Task: estimate the r²SCAN+rVV10 result for the surface obtained from clean α-Al2O3(1-102) by exchanging 6.6 O/nm² for 2 Br apiece (1.22 nm² cell) (remark: a rebuilt layer, which a real surface needn't reach; from a provisional projection).
Answer: mean Br-Al ICOHP for added Br bonded to 1 Al -6.94 eV and mean ICOBI per Br–Al bond, added Br with 1 Al neighbors 0.94

Q: What does r²SCAN+rVV10 give for AlN(10-10) terminated by one OH per top Al and one H per top N, after OH→Br substitution of 2.2 per nm² (0.93 nm² cell) (remark: from a provisional projection; the starting surface has a lower form)?
A: The mean Br-Al ICOHP for added Br bonded to 1 Al is -6.42 eV and the mean ICOBI per Br–Al bond, added Br with 1 Al neighbors is 0.83.